Calculated properties

According to LAK with a full core hole on r²SCAN geometries, an O atom (neighbours Zn at 2.09 Å (which has 3 O), In at 2.10 Å (6 O), In at 2.25 Å (5 O), In at 2.33 Å (6 O); 2.57 Å from the defect) at an O vacancy (charge 0; the missing O was bonded to 1 In, 1 Ga and 2 Zn; nearest metals Zn at 1.5 Å, Ga at 2.0 Å, Zn at 2.3 Å, In at 2.9 Å and Ga at 3.3 Å) in amorphous InGaZnO4 (remark: such values missed their lab check; a learned potential made the glass) has a chemical shift of the O K absorption edge onset vs. the same atom with the defect absent of 0.07 eV and an O K-edge XAS centroid shift vs. the same atom in the defect-free structure of -0.32 eV.

According to r²SCAN+rVV10, a freestanding (110)-oriented film of rocksalt AlN (Fm-3m, 3 cation layers thick) (bare) (remark: not checked against measurements) has an energy of the crystal that it was cut from relative to the bulk wurtzite (P63mc) phase of 289.1 meV per cation.

At the RPBE//rev-vdW-DF2 level, CoI$_{2}$ on Si-terminated CoSi$_{2}$(111) (remark: the same calculation in rev-vdW-DF2 missed its lab check) shows a binding energy to the surface (negative if bound) of -2.62 eV and a formation energy E$_{f}$ with respect to solid cobalt and gaseous HI and H$_{2}$ of -2.13 eV.

According to r²SCAN-D4/SMD//B3LYP-D4, the aqueous cleavage of the Si-O bond of Si(CH2CH2CF3)(OH)2-OSiH3 (a cluster model of a low-k film or a silane's monolayer) by F⁻ (3 further explicit waters, etchant at 1 mol/L, associative path) (remark: this method missed its lab check; the change with temperature is unreliable) has a common logarithm of the transition-state theory (TST) rate per bond per second in 1 molar etchant at 80 °C of 2.4.